r²SCAN ΔSCF on HSE06+D3(BJ) geometries run on amorphous HfO2 on monolayer MoS2, O atom (bonded to 1 O at 1.46 Å and 3 Hf at 2.21 to 2.38 Å; 1.5 Å from the defect's centre; 2.7 Å into the amorphous HfO2 from the interface) at an O dangling bond (backed by two Hf) (charge +1; 1.8 Å into the amorphous HfO2 from the interface) in a stack (remark: atoms' shifts narrowly missed their lab check; one small model of the interface) finished: O 1s core-level shift (CLS) referenced to the same atom in the defect-free cell = 2.54 eV
r²SCAN+rVV10 run on zero-bias junction of FE HfO2(001) (Pca2_1) with Ti-terminated TiN(111) on both sides, 4 cation planes across the film, misfit taken up by straining the rock-salt TiN, abrupt single-domain approximation, P measured from cubic fluorite, planes indexed from the interface at the tail of P (remark: not checked against measurements) finished: LDOS at EF (cation plane 1) = 0.22 per eV per cation, LDOS at EF (cation plane 2) = 0.012 per eV per cation, LDOS at EF (cation plane 3) = 0.021 per eV per cation, LDOS at EF (cation plane 4) = 0.29 per eV per cation
ωB97X-D3(BJ) run on gaseous TaHCl3, name: trichlorohydridotantalum finished: lowest Hirshfeld spin population among the chlorine atoms = 0.04, max. Hirshfeld spin on any one Cl atom = 0.08
r²SCAN ΔSCF on r²SCAN+rVV10 geometries run on dehydrated amorphous SiO2 with strained, exposed Si sites and 1.4 free OH/nm², surface Si atom (bonded to 3 O, and to Cl of the adsorbate; 1.2 Å below the adsorbate-free surface's top heavy atom) beside reacted AlCl3 (split into AlCl2 (on O) and Cl (on Si)), at a coverage of 0.69/nm² (remark: its lab check passed, but had no case like this; one small patch, and a learned potential made the glass; the surface is metastable, as it has a lower form; other products may be lower) finished: Si 2p3/2 core-level binding energy (CLBE, from the surface's pre-adsorption vacuum level, aligned to one measured peak) = 109.06 eV, Si 2p3/2 relative binding energy (substrate line set to zero) = 0.25 eV, Si 2p3/2 CLS in the initial-state approximation, relative to the substrate peak = 0.39 eV, relaxation contribution to the Si 2p3/2 chemical shift with respect to the substrate peak = -0.14 eV
PBE0-D3(BJ)//ωB97X-D3(BJ) run on gas-phase dissociative ionization e⁻ + C4F10 → n-C3F7⁺ + CF3 + 2 e⁻, parent molecule: decafluorobutane finished: thermochemical reaction threshold ΔE(0 K) = 12.76 eV
r2SCAN run on amorphous In-Ga-Zn-O (In:Ga:Zn = 1:2:1), O atom (bonded to 1 In and 2 Ga; 1.79 Å from the defect) at an O vacancy (charge +2; the missing O was bonded to 1 In and 2 Ga; nearest metals In at 1.8 Å, Ga at 1.9 Å, Ga at 2.2 Å, Ga at 3.5 Å and Zn at 3.7 Å) (remark: such values missed their lab check; a learned potential made the glass; includes a lasting rearrangement of the glass) finished: nuclear quadrupole coupling constant C_Q of ¹⁷O = 5.55 MHz, ηQ = 0.31
RPBE//rev-vdW-DF2 run on Ti(cyclo[CCHCHCHCH])Cl3* dissociation to TiCl3* + cyclo[CCHCHCHCH]* over the N/Ti-terminated (100) facet of TiN (remark: this method puts whole depositions too far uphill) finished: reaction energy relative to isolated adsorbed species, without coadsorbate interactions = 1.39 eV
r2SCAN run on amorphous In-Ga-Zn oxide (In:Ga:Zn = 1:3:2), O atom (bonded to 2 Ga and 1 Zn; 3.26 Å from the defect) at interstitial H (charge -1; as H on metal; nearest metals Zn at 1.7 Å, In at 1.8 Å, Ga at 2.8 Å, In at 3.2 Å and Zn at 3.2 Å) (remark: such values missed their lab check; a learned potential made the glass; the structure isn't a minimum in HSE06; usually not the lowest form at this charge) finished: nuclear quadrupole coupling constant C_Q of ¹⁷O = 4.49 MHz, ηQ = 0.10
harmonic transition-state theory on RPBE//rev-vdW-DF2 run on detachment of the CCHCHCHCH ring from Ni(cyclo[CCHCHCHCH])(NO)* on Ni(111), with the ring and Ni(NO) both remaining adsorbed (remark: a ligand is bound by another atom than usual; close to its periodic image, so may depend on the cell's size) finished: base-10 logarithm of the forward reaction rate constant in s⁻¹ at 200 °C = 0.5, base-10 logarithm of the forward reaction rate constant in s⁻¹ at 300 °C = 2.6, base-10 logarithm of the forward reaction rate constant in s⁻¹ at 400 °C = 4.1, log₁₀(k_−1/s⁻¹), reverse step, per site with θ = 1 for each reacting adsorbate, T = 300 °C = 10.5
HSE06 on r²SCAN geometries run on amorphous In-Ga-Zn-O (In:Ga:Zn = 1:1:2), O atom (bonded to 2 In and 2 Ga; 3.94 Å from the defect) at interstitial H (charge -1; as H on metal; nearest metals Ga at 1.6 Å, Ga at 2.4 Å, In at 2.4 Å, Zn at 2.5 Å and Zn at 3.2 Å) (remark: such values missed their lab check; a learned potential made the glass; usually not the lowest form at this charge) finished: nuclear quadrupole coupling constant C_Q of ¹⁷O = 1.63 MHz
ωB97M-V//ωB97X-D3(BJ) run on the gas-phase dissociation CF3CF2CHF2⁺ → CHF2CF2 + CF3⁺, parent molecule: 1,1,1,2,2,3,3-heptafluoropropane (remark: not checked against measurements) finished: fragmentation energy at 0 K = 1.24 eV
optB88-vdW//rev-vdW-DF2 run on SiI2OH adsorbed on the Si-terminated Mo3Si(110) surface (remark: the same calculation in rev-vdW-DF2 missed its lab check) finished: E_form using H2O, SiH4, HI and H2 gases as references = -4.29 eV